According to SG4, indium monoxide (InO) (I4/mmm) has a shear modulus (Hill average) of 21.67 GPa, a Young's modulus (Hill average) of 60.22 GPa, an elastic constant C11 of 108.3 GPa, an elastic constant C12 of 104.0 GPa, an elastic constant C13 of 56.79 GPa and an elastic constant C33 of 167.4 GPa.
At the MVS level, Al3Mn (P42/mnm) shows a magnetic moment of 0.25 μB per atom.
According to GGA-PBEsol, the (100) surface of YCo2Ga2 (P4/nmm) (4.0 Å film) has a work function of 3.63 eV.
At the HSE06 level, a Ge_S^× center in Ni5GeS2 (I4/mmm) (supercell size: 32 atoms, reference: pure elements) (remark: doubtful: it includes the strain energy of another functional's geometry) shows a formation energy of 1.16 eV.
At the HISS level, Bi substituting for S in a sheet of GdSI (1 in 12) (remark: doubtful) shows a theoretical widest gap near the Fermi level of 1.341 eV.
According to HSE06, a Cu_Ag center in AgCo4Ta (F-43m) (site fraction 1/4) (remark: doubtful: the cells may be in different spin or electronic states, so their differences needn't come from the stated change) has a density of states within about 0.4 eV of the Fermi level of 0.361 states/eV per atom, a spin polarisation near the Fermi level of -18.02 %, a net spin moment of the cell of 24.1 μB and a largest spin moment on one atom of 1.982 μB.
According to GGA-PBEsol, the (110) surface of Hf2NbCN2 (I4mm) (11.2 Å film) has a density of states within about 0.2 eV of the Fermi level of 0.323 states/eV per atom.
According to SevenNet-l3i5 (machine-learned potential), PdTiP (Pnma) has a formation energy of -0.94 eV per atom.
According to GGA-PBEsol, MoW6Ta5 (Immm) has a density of states within about 0.4 eV of the Fermi level of 0.583 states/eV per atom.
At the PBEsol+U level, a neutral vanadium-on-indium antisite in VInMg2O6 (R3) (40-atom supercell) shows a net spin moment of the cell of 2 μB and a largest spin moment on one atom of 0.671 μB.
At the r²SCAN level, a V_P^× center (next to 4 Ga) in ordered Ga0.75Al0.25P (I212121) (32-atom supercell) shows a mean outward shift of the defect site's first shell of neighbours of -0.104 Å and a largest shift of a host atom of 0.179 Å.
According to SevenNet-0+D3(BJ) (machine-learned potential), a La_Hf center in cubic hafnium(IV) nitride (site fraction 1/12) has a substitution energy of 2.92 eV.